DFT results

We ran ωB97X-D3(BJ) on the vapor-phase conversion of MoO2F2 and Al(CH3)2Cl into MoO2ClF and Al(CH3)2F by exchange of ligands and found that its reaction entropy at 298 K and 1 bar is 8.6 J/(mol K) and its zero-point contribution to the reaction enthalpy is -0.2 kJ/mol. When SiBr2CH3 on the (110) surface of molybdenum is calculated with rev-vdW-DF2 (remark: this method missed its lab check; some starts fell apart, so it may be short-lived), the formation energy (against CH4(g), SiH4(g), HBr(g) and H2(g)) is -2.29 eV.